First-principles data

GLLB-SC predicts that vacancy-ordered double perovskite Cs2PbCl6 (at 3 GPa) has a theoretical smallest direct gap of 2.517 eV.